Simulation summary

[OFR2] AuAlTi2O6 (P4/mmm), at 9 GPa (remark: doubtful: the average over energy may be far from the value at the Fermi level itself, and can even change the other way): density of states within about 0.2 eV of the Fermi level = 0.206 states/eV per atom
[PET-OMat-S (machine-learned potential)] CaPd3B (Pm-3m, #221): volume = 16 Å³/atom
[r2SCAN] Cu3AgCd2Si2Se4Te4 (C2, #5), at the lattice parameters of Cu3AgCd2Si2S4Te4: mean distance to the nearest neighbour = 2.412 Å, mean distance from the Se site to its 4 nearest neighbours = 2.446 Å
[HSE06+D3(BJ)] SrBi4O6Br2 (I4/mmm, #139): elastic constant C44 = 31.90 GPa, Poisson's ratio (Hill average) = 0.236